Calculated properties

* Mg14FeVO16 in Pmmm, No. 47: r²SCAN+U shifted to the HSE06 gap onset of direct absorption at 1 per μm 3.27 eV, calculated onset above band gap 0.06 eV, onset of direct absorption at 10 per μm 3.30 eV, direct absorption at 589 nm 0.00 per μm, efficiency of an ideal solar cell 0.5 μm thick by direct absorption 1.2 %
* C4H7BF2N2O2 in P21/c, No. 14: r²SCAN+rVV10 shifted to the HSE06 gap onset of direct absorption at 1 per μm 4.31 eV, calculated onset above band gap 0.02 eV, onset of direct absorption at 10 per μm 4.42 eV, direct absorption at 589 nm 0.00 per μm, efficiency of an ideal solar cell 0.5 μm thick by direct absorption 0.0 %